Simulation summary

r²SCAN gives Hf3 O8 Zr1 in I-42m, tetragonal an energy above the ground-state hull of 43 meV per atom, an atomization energy per atom of 7.70 eV/atom, a density ρ of 9.37 g/cm^3 and a spin-orbit-corrected formation energy per atom of -3.740 eV/atom.